DFT results

rhombohedral In3AlP4 (R-3m, rhombohedral); GGA-PBEsol; ΔHf -0.10 eV per atom
orthorhombic HfZrS (Imm2, orthorhombic); GGA-PBEsol; ΔHf -1.14 eV per atom
hexagonal CdZn2S2Se (P63mc, hexagonal); r2SCAN meta-GGA; ΔHf -0.87 eV per atom
tetragonal MoRh3Al2 (P4/mmm, tetragonal); r2SCAN+rVV10; ΔHf -0.80 eV per atom
trigonal Pd4Se7S (P3m1, trigonal); rMS-RPBEl (remark: doubtful: it includes the strain energy of another functional's geometry); ΔHf -0.18 eV per atom
monoclinic Ga8Te3Se5 (Cm, monoclinic); PBEsol+D3 (remark: doubtful: it includes the strain energy of another functional's geometry); ΔHf -0.45 eV per atom
rhombohedral MgSnGe2O6 (R3, rhombohedral), ultrathin sheet, 1 layer; HSE06 hybrid DFT (remark: doubtful: it includes the strain energy of another functional's geometry); ΔHf -1.81 eV per atom
Ag3Cd2BiO6 (C2/m); GGA-PBEsol; ΔHf -0.69 eV per atom
orthorhombic H2HgNCl (Pmma, orthorhombic); rev-vdW-DF2; ΔHf -0.38 eV per atom
orthorhombic Ga2AlAs2P (F222, orthorhombic); SevenNet-0 (machine-learned potential); ΔHf 0.01 eV per atom
triclinic InAlGaAs2Sb (P1, triclinic); r2SCAN+rVV10; ΔHf -0.36 eV per atom
orthorhombic MnAl2Ge (Cmcm, orthorhombic); DFT-LDA (remark: doubtful: it includes the strain energy of another functional's geometry); ΔHf -0.19 eV per atom
trigonal Ti2Co3Ga (P-3m1, trigonal); MACE-MPA-0 (machine-learned potential); ΔHf -0.48 eV per atom
orthorhombic Ga3PAsSb (Cmc21, orthorhombic); SevenNet-0 (machine-learned potential); ΔHf -0.28 eV per atom
tetragonal TaPt4Zn3 (P4/mmm, tetragonal); optB88-vdW (remark: doubtful: it includes the strain energy of another functional's geometry); ΔHf -0.58 eV per atom
Hf4Ti4C5 (R3m); HSE06 hybrid DFT; ΔHf -0.85 eV per atom
monoclinic RhSnTe (P21/c, monoclinic); r2SCAN meta-GGA; ΔHf -0.53 eV per atom
Y2Sc2GeBiTe2 (P2/m); HSE06 hybrid DFT; ΔHf -1.23 eV per atom
triclinic Ir2Rh3NiPt (P-1, triclinic); HSE06 hybrid DFT; ΔHf 0.04 eV per atom
tetragonal Hf2TaRu (P4/mmm, tetragonal); MS1 (remark: doubtful: it includes the strain energy of another functional's geometry); ΔHf -0.35 eV per atom
tetragonal CaPt2AlGe (P4/nmm, tetragonal); DFT-LDA (remark: doubtful: it includes the strain energy of another functional's geometry); ΔHf -0.93 eV per atom
Pt10CdSbSi2 (I4/mmm); PET-OMat-S (machine-learned potential); ΔHf -0.45 eV per atom
orthorhombic Hf2Zr2SiC2 (Cmcm, orthorhombic); r2SCAN meta-GGA; ΔHf -0.91 eV per atom
monoclinic Co4Fe4PdPt3Ni4 (C2/m, monoclinic); BEEF-vdW (remark: doubtful: it includes the strain energy of another functional's geometry); ΔHf -0.03 eV per atom
tetragonal La3Fe2B2N3 (I4/mmm, tetragonal); HSE06 hybrid DFT (remark: doubtful: it includes the strain energy of another functional's geometry); ΔHf -0.89 eV per atom
monoclinic Ag2Sb2SeS5 (Cm, monoclinic); PET-OMat-S (machine-learned potential); ΔHf -0.10 eV per atom
Rh2Cu2Zn3 (R-3m); HSE06 hybrid DFT; ΔHf -0.31 eV per atom
trigonal YbAl2Si2 (P-3m1, trigonal); HSE06 hybrid DFT (remark: doubtful: it includes the strain energy of another functional's geometry); ΔHf -0.33 eV per atom
triclinic MgGaAlSe2TeS (P1, triclinic); PET-MAD-S 1.6 (machine-learned potential); ΔHf -0.99 eV per atom
hexagonal Hf2ZrMo3N6 (P-62m, hexagonal); HSE06 hybrid DFT (remark: doubtful: it includes the strain energy of another functional's geometry); ΔHf -0.97 eV per atom
tetragonal TiAgAuGa (P4/nmm, tetragonal); DFT-LDA (remark: doubtful: it includes the strain energy of another functional's geometry); ΔHf -0.16 eV per atom
orthorhombic ZrSnS3Se (Pmn21, orthorhombic), ultrathin sheet, 1 layer; r2SCAN+D3(BJ)-ATM; ΔHf -1.06 eV per atom